At the LDA level, the (010) facet of Al$_{2}$MgPdPt$_{2}$Zr$_{3}$ [Amm2] (d$_{slab}$ = 12.4 Å) (remark: doubtful: it includes the strain energy of another functional's geometry) shows a specific surface energy of 2.40 J/m2.

According to WC, the (100) surface of TiNb4 [C2/m] (6.7 Å film) (remark: doubtful: it includes the strain energy of another functional's geometry) has a specific surface energy of 2.59 J/m2.

At the r2SCAN+D3(BJ)-ATM level, the (100) facet of HfO$_{6}$ScTa [P4$_{2}$nm] (d$_{slab}$ = 4.8 Å) shows a specific surface energy of 1.43 J/m2.

According to N12, the (10-10) facet of Cu$_{2}$Nb [P6/mmm] (d$_{slab}$ = 11.0 Å) (remark: doubtful: it includes the strain energy of another functional's geometry) has a specific surface energy of 2.35 J/m2.

According to r2SCAN+SOC, the (10-11) surface of Sb3Te2 [R-3m] (10.9 Å film) (remark: doubtful: it includes the strain energy of another functional's geometry) has a specific surface energy of 0.25 J/m2.

At the HISS level, the (010) facet of La$_{2}$Pd$_{2}$RhSn$_{3}$Y [Amm2] (d$_{slab}$ = 13.1 Å) (remark: doubtful: it includes the strain energy of another functional's geometry) shows a specific surface energy of 1.14 J/m2.

At the GGA-PBEsol level, the (100) facet of MoO$_{6}$V$_{2}$ [P4$_{2}$/mnm] (d$_{slab}$ = 9.3 Å) (remark: doubtful) shows a specific surface energy of 0.87 J/m2.

At the r2SCAN+rVV10 level, the (010) facet of In$_{2}$MnS$_{6}$Zr$_{2}$ [C2/m] (d$_{slab}$ = 5.4 Å) (remark: not the ground state; doubtful: it includes the strain energy of another functional's geometry) shows a specific surface energy of 1.19 J/m2.